First-principles data

We ran HSE03 on an O4 Sr1 Te1(001) slab [C2/c] (6.2 Å thick layer) and found that its electron affinity χ is 4.6 eV. When a Cu1 Sb2 Yb1(101) slab [P4/nmm] (11.7 Å thick layer) is calculated with r2SCAN+D4 (remark: doubtful: it includes the strain energy of another functional's geometry), the surface formation energy is 1.0 J m-2. When a Ba2 Mg1 Sr8(110) slab [C2/m] (6.1 Å thick layer) is calculated with r2SCAN, the near-Fermi-level density of states (DOS, window half-width ≈ 0.2 eV) is 1.457 states/eV per atom. When the (11-20) surface of B5PAs3Sb [R3m] (6.8 Å film) is calculated with HSE06, the ionization potential (IP) is 5.6 eV. We ran r2SCAN+rVV10 on the (001) surface of ReSeTe [F-43m] (15.3 Å film) and found that its surface formation energy is 0.8 J m-2. We ran PET-OMat-S (machine-learned potential) on MnFe6Ga [P-6m2] and found that its C44 is 72.53 GPa, its νH is 0.281, its longitudinal sound velocity vl (polycrystalline) is 5.546 km s⁻¹, its polycrystalline transverse sound velocity is 3.062 km s⁻¹ and its elastic-constant Debye temperature TD is 450.4 K. We ran HSE06 on an I3 Tl1(010) slab [Pnma] (12.4 Å thick layer) and found that its calculated Eg^dir is 2.597 eV. When Zr incorporated on the Bi sublattice in eulytine (Bi4Si3O12) (substitution level 1/8) is calculated with r2SCAN+D3(BJ), the net spin magnetic moment per cell is 1 μB and the highest spin magnetic moment among all atomic sites is 0.364 μB.